Computed values

formula	case	method	remark	result
a-InGaO (In:Ga = 1:1)	In atom (neighbours O at 2.09, 2.10, 2.11, 2.28 and 2.36 Å; nearest metal Ga at 2.81 Å; 2.66 Å from the defect) at interstitial H (charge +1; as a hydroxyl; nearest metals In at 2.7 Å, In at 2.7 Å, Ga at 2.8 Å, In at 2.8 Å and In at 2.9 Å)	HSE06 on r2SCAN geometries	such values missed their lab check, which had only other elements; a learned potential made the glass; includes a lasting rearrangement of the glass	indium-115 quadrupolar coupling C_Q 306 MHz; η (EFG) 0.79
clean W(110) surface after uptake of 3.5 O atoms/nm²	reaction O(g) → O(surface), in-plane supercell area: 0.85 nm2	RPBE//r2SCAN+rVV10	r2SCAN+rVV10 missed its lab check	mean differential reaction energy over the range from zero to this coverage -6.78 eV
pristine TiN(100)	reaction MoF6 → MoF5* + F* at a full inhibitor layer of bis(dimethylamino)dimethylsilane (bound by SiMe2(NMe2)2 → SiC4H12N* + C2H6N*; 1.1 per nm²), less one molecule per cell,, 1.78 nm² periodic slab model	optB88-vdW//r2SCAN+rVV10	not checked against measurements	energy of the adsorbed products relative to the separated reactants -6.53 eV
a-InGaZnO (In:Ga:Zn = 2:1:2)	O atom (bonded to 1 In and 2 Ga at 1.86 to 2.15 Å), pristine, quenched model 1	LAK on r2SCAN geometries	such values missed their lab check; a learned potential made the glass	¹⁷O quadrupolar coupling constant C_Q 3.72 MHz